First-principles data

With r2SCAN+rVV10 on rescaled rev-vdW-DF2 geometries, we obtain for subsurface interstitial O under the Si-terminated PtSi(011) surface (axes b < a < c, 1.3 O atoms/nm², most stable site 2.37 to 4.73 Å deep) (remark: the same calculation in rev-vdW-DF2 missed its lab check on pure metals; reference state: metastable, as a structure with a displaced host atom lies lower) an energy referenced to oxygen adsorbed on the surface of 2.15 eV.